Task: estimate the DFT (r2SCAN) result for hexagonal intermetallic Pt3Sn (P63/mmc, no. 194).
Answer: zz component of the Pt electric-field-gradient tensor in its principal axis system -6.91 ×10²¹ V/m² and quadrupole asymmetry parameter for platinum 0.80

Q: What does DFT (r2SCAN) give for tetragonal intermetallic CaPd5Au2 (I4/mmm, no. 139)?
A: The zz component of the Au electric-field-gradient tensor in its principal axis system is 22.6 ×10²¹ V/m² and the quadrupole asymmetry parameter for gold is 0.13.

Task: estimate the DFT (r2SCAN) result for Sc4PtIn3 (P4/mmm).
Answer: zz component of the Pt electric-field-gradient tensor in its principal axis system 5.95 ×10²¹ V/m² and quadrupole asymmetry parameter for platinum 0.00

Task: estimate the DFT (r2SCAN) result for monoclinic IrSiTe (P21/c, no. 14).
Answer: zz component of the Ir electric-field-gradient tensor in its principal axis system 13.0 ×10²¹ V/m², quadrupole asymmetry parameter for iridium 0.16, Ir quadrupolar coupling constant C_Q (absolute value) 257 MHz and maximum iridium nuclear quadrupole resonance (NQR) frequency 129 MHz

Task: estimate the DFT (r2SCAN) result for tetragonal hafnium platinum germanide Hf2Pt9Ge (P4/mmm, no. 123).
Answer: zz component of the Hf electric-field-gradient tensor in its principal axis system 0.19 ×10²¹ V/m², Hf quadrupolar coupling constant C_Q (absolute value) 15.9 MHz and maximum hafnium nuclear quadrupole resonance (NQR) frequency 3.40 MHz

Task: estimate the r2SCAN+rVV10 result for orthorhombic BaGdAuSe2S (Cmcm, no. 63).
Answer: zz component of the Au electric-field-gradient tensor in its principal axis system -5.52 ×10²¹ V/m², quadrupole asymmetry parameter for gold 0.58, Au quadrupolar coupling constant C_Q (absolute value) 73.1 MHz and maximum gold nuclear quadrupole resonance (NQR) frequency 38.6 MHz

Task: estimate the DFT (r2SCAN) result for orthorhombic intermetallic Y2PtAuGa4 (Amm2, no. 38).
Answer: zz component of the Pt electric-field-gradient tensor in its principal axis system 11.0 ×10²¹ V/m², quadrupole asymmetry parameter for platinum 0.26, zz component of the Au electric-field-gradient tensor in its principal axis system 8.93 ×10²¹ V/m², quadrupole asymmetry parameter for gold 0.42, Au quadrupolar coupling constant C_Q (absolute value) 118 MHz and maximum gold nuclear quadrupole resonance (NQR) frequency 60.8 MHz

Task: estimate the DFT (r2SCAN) result for tetragonal intermetallic IrPd2Pt9 (P4/mmm, no. 123).
Answer: zz component of the Ir electric-field-gradient tensor in its principal axis system 2.25 ×10²¹ V/m², quadrupole asymmetry parameter for iridium 0.00, Ir quadrupolar coupling constant C_Q (absolute value) 44.5 MHz and maximum iridium nuclear quadrupole resonance (NQR) frequency 22.2 MHz

Q: What does DFT (r2SCAN) give for monoclinic intermetallic HfRhPt4 (C2/m, no. 12)?
A: The zz component of the Hf electric-field-gradient tensor in its principal axis system is 6.57 ×10²¹ V/m², the Hf quadrupolar coupling constant C_Q (absolute value) is 536 MHz and the maximum hafnium nuclear quadrupole resonance (NQR) frequency is 108 MHz.

Task: estimate the DFT (r2SCAN) result for Mg4AuGa3 (P4/mmm).
Answer: zz component of the Au electric-field-gradient tensor in its principal axis system 2.69 ×10²¹ V/m² and quadrupole asymmetry parameter for gold 0.00

Task: estimate the DFT (r2SCAN) result for monoclinic indium iridium oxide InIrO4 (P2/c, no. 13).
Answer: zz component of the Ir electric-field-gradient tensor in its principal axis system -10.6 ×10²¹ V/m² and quadrupole asymmetry parameter for iridium 0.82

Q: What does DFT (r2SCAN) give for tetragonal calcium nickel gold germanide Ca2Ni3AuGe4 (P-4m2, no. 115)?
A: The zz component of the Au electric-field-gradient tensor in its principal axis system is 4.05 ×10²¹ V/m² and the quadrupole asymmetry parameter for gold is 0.00.

Task: estimate the DFT (r2SCAN) result for hexagonal CaIr6Ge3Si (P-6m2, no. 187).
Answer: zz component of the Si electric-field-gradient tensor in its principal axis system 0.95 ×10²¹ V/m²

Q: What does DFT (r2SCAN) give for rhombohedral intermetallic Ti2Pd3Au3 (R32, no. 155)?
A: The zz component of the Au electric-field-gradient tensor in its principal axis system is -20.3 ×10²¹ V/m², the quadrupole asymmetry parameter for gold is 0.00, the Au quadrupolar coupling constant C_Q (absolute value) is 268 MHz and the maximum gold nuclear quadrupole resonance (NQR) frequency is 134 MHz.

Q: What does DFT (r2SCAN) give for tetragonal intermetallic Mg3Pt4Ga (I4/mmm, no. 139)?
A: The zz component of the Pt electric-field-gradient tensor in its principal axis system is 18.4 ×10²¹ V/m² and the quadrupole asymmetry parameter for platinum is 0.17.

Task: estimate the DFT (r2SCAN) result for monoclinic yttrium osmium oxide Y5Os2O12 (C2/m, no. 12).
Answer: zz component of the Os electric-field-gradient tensor in its principal axis system -36.7 ×10²¹ V/m², quadrupole asymmetry parameter for osmium 0.86, Os quadrupolar coupling constant C_Q (absolute value) 763 MHz and maximum osmium nuclear quadrupole resonance (NQR) frequency 426 MHz

Q: What does DFT (r2SCAN) give for tetragonal intermetallic Ti4Cu3Au (P4mm, no. 99)?
A: The zz component of the Au electric-field-gradient tensor in its principal axis system is -13.2 ×10²¹ V/m², the quadrupole asymmetry parameter for gold is 0.00, the Au quadrupolar coupling constant C_Q (absolute value) is 174 MHz and the maximum gold nuclear quadrupole resonance (NQR) frequency is 87.1 MHz.

Q: What does r2SCAN+rVV10 give for tetragonal CaSbTe2F (P4/nmm, no. 129)?
A: The zz component of the Sb electric-field-gradient tensor in its principal axis system is -3.48 ×10²¹ V/m² and the quadrupole asymmetry parameter for antimony is 0.00.

Q: What does DFT (r2SCAN) give for monoclinic barium indium germanide Ba8InGe2 (C2/m, no. 12)?
A: The zz component of the In electric-field-gradient tensor in its principal axis system is 4.27 ×10²¹ V/m², the quadrupole asymmetry parameter for indium is 0.43, the In quadrupolar coupling constant C_Q (absolute value) is 79.7 MHz, the maximum indium nuclear quadrupole resonance (NQR) frequency is 13.1 MHz, the zz component of the Ge electric-field-gradient tensor in its principal axis system is 1.54 ×10²¹ V/m² and the quadrupole asymmetry parameter for germanium is 0.45.

Q: What does DFT (r2SCAN) give for orthorhombic Gd2YMg3RhIr2 (Amm2, no. 38)?
A: The zz component of the Ir electric-field-gradient tensor in its principal axis system is 14.8 ×10²¹ V/m², the quadrupole asymmetry parameter for iridium is 0.19, the Ir quadrupolar coupling constant C_Q (absolute value) is 291 MHz and the maximum iridium nuclear quadrupole resonance (NQR) frequency is 146 MHz.

Q: What does DFT (r2SCAN) give for tetragonal intermetallic LaRhAu2 (I4/mmm, no. 139)?
A: The zz component of the Au electric-field-gradient tensor in its principal axis system is 13.6 ×10²¹ V/m², the quadrupole asymmetry parameter for gold is 0.00, the Au quadrupolar coupling constant C_Q (absolute value) is 180 MHz and the maximum gold nuclear quadrupole resonance (NQR) frequency is 89.8 MHz.

Q: What does DFT (r2SCAN) give for orthorhombic intermetallic Sc11Ir4Al9 (Cmmm, no. 65)?
A: The zz component of the Ir electric-field-gradient tensor in its principal axis system is 28.7 ×10²¹ V/m², the quadrupole asymmetry parameter for iridium is 0.97, the Ir quadrupolar coupling constant C_Q (absolute value) is 566 MHz and the maximum iridium nuclear quadrupole resonance (NQR) frequency is 324 MHz.

Q: What does DFT (r2SCAN) give for tetragonal lanthanum iridium platinum phosphide LaIrPtP2 (P4/nmm, no. 129)?
A: The zz component of the Ir electric-field-gradient tensor in its principal axis system is -5.74 ×10²¹ V/m² and the quadrupole asymmetry parameter for iridium is 0.00.

Q: What does DFT (r2SCAN) give for triclinic intermetallic Ni7Pt2Cu (P-1, no. 2)?
A: The zz component of the Pt electric-field-gradient tensor in its principal axis system is -1.96 ×10²¹ V/m² and the quadrupole asymmetry parameter for platinum is 0.94.

Task: estimate the DFT (r2SCAN) result for tetragonal intermetallic HfTiNbAu (P4mm, no. 99).
Answer: zz component of the Au electric-field-gradient tensor in its principal axis system -28.3 ×10²¹ V/m², quadrupole asymmetry parameter for gold 0.00, Au quadrupolar coupling constant C_Q (absolute value) 374 MHz and maximum gold nuclear quadrupole resonance (NQR) frequency 187 MHz

Q: What does DFT (r2SCAN) give for Mn4AuSiC2 (P-6m2)?
A: The zz component of the Au electric-field-gradient tensor in its principal axis system is -12.9 ×10²¹ V/m², the quadrupole asymmetry parameter for gold is 0.00, the Au quadrupolar coupling constant C_Q (absolute value) is 171 MHz and the maximum gold nuclear quadrupole resonance (NQR) frequency is 85.3 MHz.

Task: estimate the DFT (r2SCAN) result for tetragonal intermetallic HfPdAu (I4mm, no. 107).
Answer: zz component of the Hf electric-field-gradient tensor in its principal axis system -0.32 ×10²¹ V/m², Hf quadrupolar coupling constant C_Q (absolute value) 25.8 MHz and maximum hafnium nuclear quadrupole resonance (NQR) frequency 5.53 MHz

Q: What does DFT (r2SCAN) give for tetragonal magnesium rhodium platinum boride Mg2Rh5PtB2 (P4/mbm, no. 127)?
A: The zz component of the Pt electric-field-gradient tensor in its principal axis system is 12.5 ×10²¹ V/m² and the quadrupole asymmetry parameter for platinum is 0.00.

Q: What does r2SCAN+rVV10 give for Cs2HgTiS4 (Fddd)?
A: The zz component of the Hg electric-field-gradient tensor in its principal axis system is -16.5 ×10²¹ V/m² and the quadrupole asymmetry parameter for mercury is 0.04.

Q: What does DFT (r2SCAN) give for tetragonal intermetallic Rh2AuIn2 (P4/mbm, no. 127)?
A: The zz component of the Au electric-field-gradient tensor in its principal axis system is 16.0 ×10²¹ V/m², the quadrupole asymmetry parameter for gold is 0.00, the Au quadrupolar coupling constant C_Q (absolute value) is 212 MHz and the maximum gold nuclear quadrupole resonance (NQR) frequency is 106 MHz.

Q: What does DFT (r2SCAN) give for Y2Pd2Pt4B (I4/mmm)?
A: The zz component of the Pt electric-field-gradient tensor in its principal axis system is -11.6 ×10²¹ V/m² and the quadrupole asymmetry parameter for platinum is 0.97.

Q: What does DFT (r2SCAN) give for monoclinic intermetallic Sr3PtZn3 (C2/m, no. 12)?
A: The zz component of the Pt electric-field-gradient tensor in its principal axis system is -10.9 ×10²¹ V/m² and the quadrupole asymmetry parameter for platinum is 0.67.